DFT results

r²SCAN + T-matrix and Boltzmann transport gives Zn on Ga's site in alpha-Ga2O3 (R-3c) (charge +1, 2 unpaired electrons, no free-carrier scattering, averaged over directions) (remark: this method missed its lab check on dopants that give free carriers; the defect's scattering is probably a little low; leaves out scattering by the defect's spin or reorientation; the change in the bonds probably reaches beyond the atoms calculated; sensitive to a small gap between the defect's levels) a lattice thermal conductivity κL (300 K, 1e17 defects/cm³) of 16.3 W/(m·K), a κL at room temperature with 1 × 10¹⁸ defects/cm³ of 16.3 W/(m·K), a phonon thermal conductivity at room temperature and a defect density of 1 × 10¹⁹ cm⁻³ of 16.2 W/(m·K), a phonon thermal conductivity at room temperature and a defect density of 1 × 10²⁰ cm⁻³ of 15.2 W/(m·K) and a kL (300 K, defect conc. 1e21 cm⁻³) of 10.8 W/(m·K).
HSE06 (partly with r²SCAN force constants) + T-matrix and Boltzmann transport gives interstitial Cr in 4H-SiC (P63mc) (4H polytype, charge +1, 1 unpaired electron, no free-carrier scattering, averaged over directions) (remark: the same calculation in r2SCAN missed its lab check on dopants that give free carriers; the defect's scattering is probably a little low; leaves out scattering by the defect's spin or reorientation) a lattice thermal conductivity κL (300 K, 1e17 defects/cm³) of 471 W/(m·K), a κL at room temperature with 1 × 10¹⁸ defects/cm³ of 464 W/(m·K), a phonon thermal conductivity at room temperature and a defect density of 1 × 10¹⁹ cm⁻³ of 412 W/(m·K), a phonon thermal conductivity at room temperature and a defect density of 1 × 10²⁰ cm⁻³ of 242 W/(m·K) and a kL (300 K, defect conc. 1e21 cm⁻³) of 94.8 W/(m·K).
HSE06 (partly with r²SCAN force constants) + T-matrix and Boltzmann transport predicts that the Pt_Ga defect in ZnInGaO₄ (R3m) (1×10²⁰ cm⁻³ of off-center platinum in the -1 charge state, ordered host model, no scattering by free electrons or holes, mean over crystal directions) (remark: the same calculation in r2SCAN missed its lab check on dopants that give free carriers; the defect's scattering is probably a little low; the real, disordered material conducts heat much less well) has a LTC at room temperature with the defect modelled solely by changes in interatomic force constants of 20.5 W/(m·K).
PBEsol (partly with r²SCAN force constants) + T-matrix and Boltzmann transport gives the Ir_C defect in cubic diamond (C) (charge -1, defect conc. 1E20 cm-3, w/o free-carrier scattering) (remark: the same calculation in r2SCAN missed its lab check on dopants that give free carriers; from a small supercell, whose images affect the defect strongly; the force constants are rough) a lattice thermal conductivity κL at room temperature in the mass-only approximation for defect scattering of 492 W/(m·K) and a LTC at room temperature with the defect modelled solely by changes in interatomic force constants of 537 W/(m·K).